low-cristobalite SiO₂(101) carrying 4.9 single (Q³) SiOH groups per 100 Å², reaction O-H* + ZnMe2 → O-ZnMe* + CH4 (first ligand exchange), lateral cell size 1.63 nm² by r2SCAN+rVV10 -> new Zn-O bond length in the product 1.80 Å